Simulation summary

PtCo (001) (space group No. 129), t_film = 21.7 Å | MEAM (force field) | surface energy: 2.2 J/m2
BaZnCl4 (space group Pbcn), (001) surface, 3.4 Å film | vdW-DF2 (remark: doubtful: it includes the strain energy of another functional's geometry) | surface energy: 0.3 J/m2
GaCuPt2Sr (100) (space group No. 119), t_film = 8.3 Å | PBEsol+SOC | surface energy: 1.2 J/m2
Ti (11-20) (space group No. 166), t_film = 5.8 Å | PET-OMat-S (machine-learned potential) | surface energy: 1.8 J/m2; vs lab value: Ti (phase not stated): mean surface energy = 1.7 J/m² (high temperature, printed temperature unit doubtful)
Ir2Ti (100) (space group No. 65), t_film = 3.8 Å | LDA (remark: doubtful: it includes the strain energy of another functional's geometry) | surface energy: 3.7 J/m2
RhIrW (010) (space group No. 11), t_film = 6.5 Å | PBEsol | surface energy: 3.0 J/m2
Zr5Sc4 (101) (space group No. 139), t_film = 8.1 Å | LDA (remark: doubtful: it includes the strain energy of another functional's geometry) | surface energy: 1.7 J/m2
Pt3Ni5 (space group P4/mmm), (110) surface, 9.4 Å film | MEAM (force field) | surface energy: 2.0 J/m2
In4Pd4Mg5 (110) (space group No. 87), t_film = 8.6 Å | r2SCAN | surface energy: 0.7 J/m2
Ag7Cu2 (space group P-1), (010) surface, 9.6 Å film | EAM (force field) | surface energy: 1.2 J/m2
ScCaSe2 (11-20) (space group No. 166), t_film = 7.9 Å | PBEsol | surface energy: 0.9 J/m2
GaInAs2 (100) (space group No. 115), t_film = 6.2 Å | r2SCAN | surface energy: 0.7 J/m2
NiPt3La3 (100) (space group No. 44), t_film = 4.0 Å | PET-OMat-S (machine-learned potential) | surface energy: 0.8 J/m2
PtRuBaO6 (11-20) (space group No. 149), t_film = 5.3 Å | PBEsol | surface energy: 0.7 J/m2
La2MgCa (110) (space group No. 99), t_film = 10.4 Å | r2SCAN | surface energy: 0.7 J/m2
ZnMgSr2 (110) (space group No. 123), t_film = 13.7 Å | HSE06 (remark: doubtful: it includes the strain energy of another functional's geometry) | surface energy: 0.5 J/m2